Computed values

hexagonal AlPdY (P-62m), r2SCAN structure; HSE06; product of bulk resistivity and electron mean free path for current along a, with constant mean free path 18.4 ×10⁻¹⁶ Ω m²; ρ₀λ product along c (constant mean free path approximation) 8.08 ×10⁻¹⁶ Ω m²; ρ0λ from the directionally averaged conductivity in the constant-mean-free-path approximation 12.9 ×10⁻¹⁶ Ω m²
Ga₂LiRu (Fm-3m), r2SCAN structure; HSE06; resistivity–mean free path product, constant-λ approximation 8.71 ×10⁻¹⁶ Ω m²
BaGe₁₂Pt₄ (Im-3), r2SCAN structure; HSE06; resistivity–mean free path product, constant-λ approximation 19.8 ×10⁻¹⁶ Ω m²
GeMgNi (Pnma); r²SCAN (remark: not checked against measurements); product of bulk resistivity and electron mean free path for current along a, with constant mean free path 21.4 ×10⁻¹⁶ Ω m²; ρ₀λ product along b (constant mean free path approximation) 9.89 ×10⁻¹⁶ Ω m²; ρ₀λ product along c (constant mean free path approximation) 15.1 ×10⁻¹⁶ Ω m²; direction-averaged ρ₀λ product (constant mean free path approximation) 14.0 ×10⁻¹⁶ Ω m²
CsCl-type MgRh, r2SCAN structure; HSE06; resistivity–mean free path product, constant-λ approximation 7.85 ×10⁻¹⁶ Ω m²
NiPdGe (P4/nmm), r2SCAN structure; HSE06; product of bulk resistivity and electron mean free path for current along a, with constant mean free path 24.4 ×10⁻¹⁶ Ω m²; ρ₀λ product along c (constant mean free path approximation) 29.9 ×10⁻¹⁶ Ω m²; ρ0λ from the directionally averaged conductivity in the constant-mean-free-path approximation 26.0 ×10⁻¹⁶ Ω m²
Ga₂Ni₆Y₃ (Im-3m), r2SCAN structure; LAK; resistivity–mean free path product, constant-λ approximation 26.4 ×10⁻¹⁶ Ω m²
B19 CdMg, r2SCAN structure, axes b < a < c; LAK; product of bulk resistivity and electron mean free path for current along a, with constant mean free path 13.5 ×10⁻¹⁶ Ω m²; ρ₀λ product along b (constant mean free path approximation) 11.7 ×10⁻¹⁶ Ω m²; ρ₀λ product along c (constant mean free path approximation) 15.3 ×10⁻¹⁶ Ω m²; ρ0λ from the directionally averaged conductivity in the constant-mean-free-path approximation 13.4 ×10⁻¹⁶ Ω m²
CuNi₂Ti (Pmmn), r2SCAN structure, axes a < c < b; PBEsol; product of bulk resistivity and electron mean free path for current along a, with constant mean free path 8.92 ×10⁻¹⁶ Ω m²; ρ₀λ product along b (constant mean free path approximation) 9.97 ×10⁻¹⁶ Ω m²; ρ₀λ product along c (constant mean free path approximation) 21.8 ×10⁻¹⁶ Ω m²; ρ0λ from the directionally averaged conductivity in the constant-mean-free-path approximation 11.6 ×10⁻¹⁶ Ω m²
OsSi (Pm-3m); PBEsol (remark: not checked against measurements); resistivity–mean free path product, constant-λ approximation 15.6 ×10⁻¹⁶ Ω m²
Mg₂Tl (P-62m), r2SCAN structure; PBEsol; product of bulk resistivity and electron mean free path for current along a, with constant mean free path 16.7 ×10⁻¹⁶ Ω m²; ρ₀λ product along c (constant mean free path approximation) 11.3 ×10⁻¹⁶ Ω m²; ρ0λ from the directionally averaged conductivity in the constant-mean-free-path approximation 14.4 ×10⁻¹⁶ Ω m²
B₄Ir₄La (P4₂/n), r2SCAN structure; LAK; product of bulk resistivity and electron mean free path for current along a, with constant mean free path 53.9 ×10⁻¹⁶ Ω m²; ρ₀λ product along c (constant mean free path approximation) 15.6 ×10⁻¹⁶ Ω m²; ρ0λ from the directionally averaged conductivity in the constant-mean-free-path approximation 29.7 ×10⁻¹⁶ Ω m²
Ca₂Sn₆Zn₃ (Cmcm), r2SCAN structure, axes c < a < b; r2SCAN + spin-orbit coupling; product of bulk resistivity and electron mean free path for current along a, with constant mean free path 36.6 ×10⁻¹⁶ Ω m²; ρ₀λ product along b (constant mean free path approximation) 65.9 ×10⁻¹⁶ Ω m²; ρ₀λ product along c (constant mean free path approximation) 34.7 ×10⁻¹⁶ Ω m²; ρ0λ from the directionally averaged conductivity in the constant-mean-free-path approximation 42.1 ×10⁻¹⁶ Ω m²
LiRh₃ (Imm2), r2SCAN structure, axes a < c < b; PBEsol; product of bulk resistivity and electron mean free path for current along a, with constant mean free path 4.71 ×10⁻¹⁶ Ω m²; ρ₀λ product along b (constant mean free path approximation) 9.49 ×10⁻¹⁶ Ω m²; ρ₀λ product along c (constant mean free path approximation) 7.09 ×10⁻¹⁶ Ω m²; ρ0λ from the directionally averaged conductivity in the constant-mean-free-path approximation 6.54 ×10⁻¹⁶ Ω m²
C₂SiTi₃ (P6₃/mmc); r²SCAN (remark: not checked against measurements); product of bulk resistivity and electron mean free path for current along a, with constant mean free path 15.4 ×10⁻¹⁶ Ω m²; ρ₀λ product along c (constant mean free path approximation) 14.3 ×10⁻¹⁶ Ω m²; direction-averaged ρ₀λ product (constant mean free path approximation) 15.0 ×10⁻¹⁶ Ω m²
cementite-type Pd₃Si, r2SCAN structure, axes c < a < b; PBEsol; product of bulk resistivity and electron mean free path for current along a, with constant mean free path 32.3 ×10⁻¹⁶ Ω m²; ρ₀λ product along b (constant mean free path approximation) 26.9 ×10⁻¹⁶ Ω m²; ρ₀λ product along c (constant mean free path approximation) 34.4 ×10⁻¹⁶ Ω m²; ρ0λ from the directionally averaged conductivity in the constant-mean-free-path approximation 30.9 ×10⁻¹⁶ Ω m²